Calculated properties

1. RhTeCl, neutral Cl-on-Te antisite in a sheet, 36-atom cell, from the pure elements: MACE-MPA-0 (machine-learned potential) energy of formation 0.7 eV
2. (10$\bar{1}$0)-oriented NbMoCo$_{4}$ surface (P$\bar{3}$m1), 12.1-Å-thick slab: HSEsol density of electronic states g(E) within roughly 0.2 eV on either side of the Fermi level 0.405 states/eV per atom, spin polarisation of the electronic states near the Fermi level 7.13 %, maximum local spin moment 2.121 μ_B